DFT results

According to r2SCAN, CoPd5Si2 (space group Pmc21) has a net magnetization of 0.00 Bohr magnetons per atom.
At the r2SCAN+U level, NiSnO3 (space group Cmcm) shows a net magnetization of 0.00 Bohr magnetons per atom.
At the r2SCAN+rVV10 level, MgTaSbO6 (space group Pmn21) shows a net magnetization of 0.00 Bohr magnetons per atom.
At the r2SCAN level, SrSb2Te4 (space group C2/m) shows a net magnetization of 0.00 Bohr magnetons per atom.
According to r2SCAN, Ti6CrFe5N2 (space group Imma) has a net magnetization of 0.43 Bohr magnetons per atom.
At the r2SCAN level, NbFeBe4 (space group F-43m) shows a net magnetization of 0.00 Bohr magnetons per atom.
At the r2SCAN level, MoBe2C2 (space group P63/mmc) shows a net magnetization of 0.00 Bohr magnetons per atom.
According to r2SCAN+U+rVV10, Fe2O(AsF6)4F (space group Pmc21) has a net magnetization of 0.00 Bohr magnetons per atom.
At the r2SCAN level, VRhGa2 (space group P4/mmm) shows a net magnetization of 0.00 Bohr magnetons per atom.
According to r2SCAN, Sc2MoO6 (space group P-31m) has a net magnetization of 0.00 Bohr magnetons per atom.
At the r2SCAN+U level, CuCoF3 (space group C2/m) shows a net magnetization of 0.00 Bohr magnetons per atom.
According to r2SCAN+rVV10, Ag2Cu2SeO5 (space group P21) has a net magnetization of 0.00 Bohr magnetons per atom.
According to r2SCAN+rVV10, Li2C2O4·6H2O (space group P-1) has a net magnetization of 0.00 Bohr magnetons per atom.
At the r2SCAN level, Hf2TaC2N (space group P4/nmm) shows a net magnetization of 0.00 Bohr magnetons per atom.
According to r2SCAN, SrMgIn2O5 (space group P21) has a net magnetization of 0.00 Bohr magnetons per atom.
According to r2SCAN, EuTa2S6 (space group C2/c) (remark: the magnetic order is undecided) has a net magnetization of 0.00 Bohr magnetons per atom.
At the r2SCAN level, Mn3RuSi (space group P4/nmm) (remark: the magnetic order is undecided) shows a net magnetization of 0.05 Bohr magnetons per atom.
At the r2SCAN+U level, Li2V(PO4)F2 (space group P21/c) (remark: the magnetic order is undecided) shows a net magnetization of 0.20 Bohr magnetons per atom.
According to r2SCAN, Cr2Si (space group C2/m) has a net magnetization of 0.00 Bohr magnetons per atom.
At the r2SCAN level, Pt8ReO4(PO4)(SO4)6 (space group P-4) shows a net magnetization of 0.00 Bohr magnetons per atom.
At the r2SCAN level, Ba2AgO3 (space group Immm) shows a net magnetization of 0.00 Bohr magnetons per atom.
At the PBEsol level, V2IrB (space group Cmcm) shows a net magnetization of 0.00 Bohr magnetons per atom.
According to r2SCAN+rVV10, SbSiSe4 (space group P-1) has a net magnetization of 0.00 Bohr magnetons per atom.
At the r2SCAN+U level, InVO3 (space group Pnma) (remark: the magnetic order is undecided) shows a net magnetization of 0.00 Bohr magnetons per atom.